Al<sub>2</sub>(B<sub>3</sub>O<sub>7</sub>)(OH) (Pnma) by r2SCAN + SOC => SOC-induced valence-band spin splitting 0.00 meV, VB spin-splitting coefficient α 0.00 eV Å, magnitude of the conduction-band spin splitting 0.00 meV, spin-splitting coefficient α for conduction electrons 0.00 eV Å
La<sub>2</sub>AlSe (Cmcm) by r2SCAN+rVV10 => imaginary part of the dielectric constant due to interband transitions at 0.5 eV 43, imaginary part of the dielectric constant due to interband transitions at 0.75 eV 38, imaginary part of the dielectric constant due to interband transitions at 1 eV 25, imaginary part of the dielectric constant due to interband transitions at 1.25 eV 15, imaginary part of the dielectric constant due to interband transitions at 1.5 eV 11, imaginary part of the dielectric constant due to interband transitions at 2 eV 10
Ni5GaBi (P4/mmm) by r2SCAN => Fermi-level DOS projected onto Ni 3d orbitals (per eV per Ni atom) 0.57, Fermi-level DOS projected onto Ga 4s orbitals (per eV per Ga atom) 0.023, Fermi-level DOS projected onto Ga 4p orbitals (per eV per Ga atom) 0.19, Fermi-level DOS projected onto Bi 6s orbitals (per eV per Bi atom) 0.028, Fermi-level DOS projected onto Bi 6p orbitals (per eV per Bi atom) 0.23
wurtz-kesterite Li<sub>2</sub>ZnSnSe<sub>4</sub> by r2SCAN => n(Zn 3d) per atom summed over filled states 10, VBM-referenced center of mass of the occupied Zn 3d partial DOS -6.00 eV, n(Sn 5s) per atom summed over filled states 1.2, VBM-referenced center of mass of the occupied Sn 5s partial DOS -7.65 eV, n(Sn 5p) per atom summed over filled states 2.0, n(Se 4p) per atom summed over filled states 4.9
Hf<sub>6</sub>Ge<sub>2</sub>B (P-62m) by r2SCAN => wavelength of the dip in reflectivity 400 nm, R<sub>min</sub> at the reflectivity dip 37 %
Cs2HgBr2F2 (I4/mmm) by r2SCAN+rVV10 => m<sub>e</sub>* 0.51 m_0
W<sub>3</sub>MoTe<sub>2</sub>Se<sub>4</sub>S<sub>2</sub> (P3m1) by r2SCAN+rVV10 => zz component of the Mo electric-field-gradient tensor in its principal axis system -7.36 ×10²¹ V/m², Mo quadrupolar asymmetry parameter η<sub>Q</sub> 0.00, magnitude of the Mo quadrupole coupling constant 3.92 MHz, highest Mo NQR frequency 1.17 MHz
NaAgMn<sub>2</sub>Br<sub>6</sub> (R3) by r2SCAN+U+rVV10 shifted to the HSE06 gap => n(E ⊥ c) at 589 nm 2.01, refractive index along the c axis at 589 nm 1.99
C6H22Cl7N4Rh (C2/c) by r2SCAN+rVV10 => ΔH<sub>f</sub> -0.48 eV per atom
K<sub>2</sub>CdAu<sub>4</sub>S<sub>4</sub> (Ibam) by r2SCAN => n(S 3p) per atom summed over filled states 4.9, VBM-referenced center of mass of the occupied S 3p partial DOS -2.82 eV
Li<sub>2</sub>AgOsCl<sub>8</sub> (P-1) by r2SCAN+rVV10 shifted to the HSE06 gap => long-wavelength refractive index 2.91, electronic dielectric constant 8.45, optical constant n at 589 nm 1.98, optical anisotropy Δn in the long-wavelength limit 1.559, optical birefringence at 589 nm 0.954, direct optical absorption onset E<sub>onset</sub> at 1 μm⁻¹ 0.81 eV
C10H10BrF6N2P (P21/c) by r2SCAN+rVV10 => n(N 2p) per atom summed over filled states 3.3, VBM-referenced center of mass of the occupied N 2p partial DOS -4.51 eV, n(Br 4p) per atom summed over filled states 4.8, VBM-referenced center of mass of the occupied Br 4p partial DOS -1.31 eV, n(F 2p) per atom summed over filled states 5.6, VBM-referenced center of mass of the occupied F 2p partial DOS -4.01 eV
Nd<sub>2</sub>Ni<sub>7</sub>P<sub>4</sub> (Pmn2<sub>1</sub>) by r2SCAN (remark: 4f levels left out) => computed band gap 0.00 eV
PbB<sub>2</sub>S<sub>4</sub> (Cccm) by r2SCAN + SOC => bandgap (r2SCAN, SOC included) 1.92 eV
Na<sub>5</sub>W<sub>14</sub>O<sub>44</sub> (P-1) by r2SCAN+U => average Bader volume of Na 8.9 Å3, average Bader volume of W 9.3 Å3, average Bader volume of O 15.4 Å3
BaPt<sub>2</sub>Zn<sub>4</sub> (P4<sub>2</sub>/mnm) by r2SCAN => ΔH<sub>f</sub> -0.59 eV per atom
La2MgZn3Ga4 (P-4m2) by r2SCAN => CIELAB lightness L* 80, CIELAB a* 3, b* (CIELAB color) 0.00, C* 3
Mg<sub>5</sub>InSn<sub>6</sub> (Immm) by r2SCAN => maximum ρλ over the transport axes 15.3 ×10⁻¹⁶ Ω m²
Sc<sub>6</sub>CO<sub>2</sub>N<sub>3</sub> (C2/m) by r2SCAN => bulk modulus B<sub>0</sub> 198 GPa
Co4PtGa5 (P4/mmm) by r2SCAN => largest local spin moment inside an integration sphere 0.94 μ_B
YOCl (R-3m) by r2SCAN+rVV10 => zz component of the Y electric-field-gradient tensor in its principal axis system 1.74 ×10²¹ V/m², Y quadrupolar asymmetry parameter η<sub>Q</sub> 0.00, zz component of the O electric-field-gradient tensor in its principal axis system -1.51 ×10²¹ V/m², O quadrupolar asymmetry parameter η<sub>Q</sub> 0.00, magnitude of the O quadrupole coupling constant 0.937 MHz, highest O NQR frequency 0.281 MHz
Nd<sub>3</sub>ReO<sub>7</sub> (Cmcm) by r2SCAN => average Bader volume of Nd 16.3 Å3, average Bader volume of Re 10.3 Å3, average Bader volume of O 13.6 Å3
Ba3In11 (Immm) by r2SCAN => imaginary part of the dielectric constant due to interband transitions at 0.5 eV 90, imaginary part of the dielectric constant due to interband transitions at 0.75 eV 52, imaginary part of the dielectric constant due to interband transitions at 1 eV 39, imaginary part of the dielectric constant due to interband transitions at 1.25 eV 32, imaginary part of the dielectric constant due to interband transitions at 1.5 eV 28, imaginary part of the dielectric constant due to interband transitions at 2 eV 23
Mg4AgZn3 (R-3m) by r2SCAN => D(E<sub>F</sub>) 0.29 per eV per atom